Crystal & System & Method & Remark & Result \\
\hline
cubic rhenium trioxide & cell and coordinates from the r²SCAN meta-GGA & HSE06 + Boltzmann transport with a constant mean free path & not checked against measurements & transverse orbital magnetoresistance Δρ/ρ (averaged over three axes, with field times mean free path at 100 T nm) 0.36 %; transverse orbital magnetoresistance Δρ/ρ (averaged over three axes, with field times mean free path at 1000 T nm) 12 %; longitudinal orbital magnetoresistance Δρ/ρ (averaged over three axes, with field times mean free path at 100 T nm) 0.098 %; longitudinal orbital magnetoresistance Δρ/ρ (averaged over three axes, with field times mean free path at 1000 T nm) 2.1 % \\
silicon-I & defect pair of the oxygen interstitial and a substitutional selenium impurity, charge +2, atom: Se with 4 Si at 2.43 to 2.53 Å and 1 O at 2.92 Å, part of the defect & PBEsol ΔSCF on r2SCAN geometries & such values missed their lab check, which had only other elements; one k-point can split like atoms by about 0.3 eV; less sure, as charge may have moved towards the hole & core-level Se 3d binding-energy shift (relative to Se on Si's site at charge 0) 1.13 eV \\
aqueous cleavage of the Si-O bond of Si(OSiH3)F2-OSiH3 (a cluster model of SiO2) by water (helped by NH4⁺) & 1 M etchant, 3 more waters treated explicitly, associative channel & r2SCAN-D4/SMD//B3LYP-D4 & this method missed its lab check; the change with temperature is unreliable & log10 of the Eyring rate per bond in s⁻¹ (80 °C, 1 mol/L of etchant) 3.4 \\
the gas-phase dissociative ionization e⁻ + Cu(OAc)2 → Cu(OAc)⁺ + OAc + 2 e⁻ & - & B2GP-PLYP-D3(BJ)//ωB97X-D3(BJ) & not checked against measurements & thermochemical threshold energy at 0 K 12.24 eV \\
single ruthenium adatom on a suspended hexagonal SiO$_{2}$ bilayer without defects & - & rev-vdW-DF2 on r2SCAN+rVV10 geometries & the same calculation in r2SCAN+rVV10 missed its lab check & binding energy (at its deepest site, against the free atom, positive if bound) 0.62 eV; energy relative to the free atom (at the transition state for passing through) -0.30 eV \\
amorphous InGaZnO4 (cooled at 270 K/ps) & O atom (neighbours Ga at 1.77 Å (which has 4 O), Ga at 1.86 Å (4 O), In at 2.10 Å (5 O); 3.3 Å from the defect) at an O vacancy (charge +2; the missing O was bonded to 1 In and 2 Ga; nearest metals Ga at 2.1 Å, In at 2.2 Å, Ga at 2.4 Å, Zn at 3.0 Å and Ga at 3.0 Å) & r2SCAN with a full core hole & such values missed their lab check; a learned potential made the glass; includes a lasting rearrangement of the glass & shift of the onset of the O K-edge absorption (relative to the same atom without the defect) -0.10 eV; shift of the centroid of the O K-edge absorption (relative to the same atom without the defect) -0.10 eV \\
adsorbate-free W(110) against model SiOCH (methylated a-SiO$_{2}$, 2.8 Si-bound CH$_{3}$ and 1.4 OH per square nanometre) & initial uptake of WCl5 with no inhibitor, precursor partial pressure 10 Pa & transition-state theory on optB88-vdW//r2SCAN+rVV10 (no better than guessing on published processes) & r2SCAN+rVV10 missed its lab check on sticking probabilities; first steps on ideal surfaces, not a film's selectivity; one patch of a glass that a learned potential made; the slab may have a lower form; this approach missed its lab check on selectivity; uptake on W(110) may be too high & log10 of the uptake rate on W(110) over that on SiOCH (250 °C) 1.5; log10 of the uptake rate on W(110) over that on SiOCH (400 °C) 2.3; log10 of the uptake rate on W(110) over that on SiOCH (550 °C) 2.7 \\
bare Pt(111) & reaction MoCl5 → MoCl4* + Cl* at a full inhibitor layer of 3-hexyne (bound by hexyne → C6H9* + ½ H2; 3.0 per nm²), less one molecule per cell,, 1.67 nm² cell & r2SCAN+rVV10 & an unconfirmed saddle & Bader charge of the reacting Mo atom at the transition state 1.74 e; Bader charge of the reacting Cl atom at the transition state -0.44 e \\